Simulation summary

Formula & Case & Theory & Remark & Bond dissociation energy at 0 K [eV] \\
\hline
the gas-phase dissociation SiH2Cl → SiH2 + Cl & - & ωB97M-V//ωB97X-D3(BJ) & not checked against measurements & 3.60 \\
gas-phase dissociation Ru(CO)3(thf) → Ru(CO)2(thf) + CO & thf: tetrahydrofuran & PBE0-D3(BJ)//ωB97X-D3(BJ) & not checked against measurements & 1.73 \\
unimolecular decomposition of TeOF$_{4}$(g) to TeOF$_{3}$(g) and F(g) & - & CCSD(T)//ωB97X-D3(BJ) & not checked against measurements & 3.49 \\
the gas-phase dissociation InMe2(OH2) → InMe(OH2) + CH3 & - & ωB97M-V//ωB97X-D3(BJ) & not checked against measurements & 1.18 \\